formula; space group; case; method; result
CdHg2ZnTe4; P-4m2; +1% biaxial strain in the (110) plane; DFT-r2SCAN; cell volume per atom 33.8 Å3/atom
tetragonal ordered Sc0.5Al0.5N; P-4m2; at a pressure of 3 GPa; SCAN; cell volume per atom 12.1 Å3/atom
orthorhombic AgLaSrSe3; Cmcm; -; DFT-HSE06; cell volume per atom 27.8 Å3/atom
tetragonal InCrHf2; P4/mmm; uniaxial ε_[100] = +2.4%, ε_⊥ = 0; rev-vdW-DF2; "DOS within ~0.2 eV of E_F 0.738 states/eV per atom; mean Fermi speed 3.101 10⁵ m/s; total energy per atom referenced to zero strain 6.563 meV atom⁻¹; σ (uniaxial, tension positive) 4.607 GPa"